{"formula": "Ga2SeS", "sg": "P6_3mc, #186", "xc": "PBEsol+D3(BJ)", "theoretical smallest direct gap [eV]": 1.189}
{"formula": "Cd2STe", "sg": "P3m1, #156", "case": "biaxially strained by +1.5% in the (0001) plane", "xc": "DFT (PBEsol)", "energy relative to the unstrained cell [meV/atom]": 2.902, "mean in-plane stress, positive in tension [GPa]": 1.157}
{"formula": "Zr2SiN4", "sg": "I-42d, #122", "xc": "PET-OMAD-S+D3(BJ) (machine-learned potential)", "energy of formation [eV/atom]": -1.5}
{"formula": "LaYSc2O6", "sg": "P-3m1", "case": "+1% biaxial strain in the (10-10) plane", "xc": "MACE-MPA-0 (machine-learned potential)", "energy relative to the unstrained cell [meV/atom]": 1.826, "mean in-plane stress, positive in tension [GPa]": 1.990}
{"formula": "CuAu-ordered InGaP2", "sg": "P-4m2", "case": "-1% biaxial strain in the (001) plane", "xc": "DFT (PBE)", "lattice constant a [Å]": 4.002, "lattice constant c [Å]": 5.817, "density [g/cm³]": 4.394, "mean distance to the nearest neighbour [Å]": 2.440, "shortest distance from P to its first shell of neighbours [Å]": 2.404, "longest distance from P to its first shell of neighbours [Å]": 2.547}
{"formula": "GaZnYO4", "sg": "R3m, #160", "case": "biaxially strained by -1.6% in the (10-10) plane", "xc": "DFT (PBEsol)", "volume [Å³/atom]": 12}
{"formula": "cotunnite (lead(II) chloride)", "case": "biaxially strained by +1.5% in the (010) plane", "xc": "DFT (r2SCAN)", "longest distance from Cl to its first shell of neighbours [Å]": 3.177}
{"formula": "zinc-blende SiGe", "xc": "SevenNet-l3i5 (machine-learned potential)", "bulk modulus [GPa]": 79}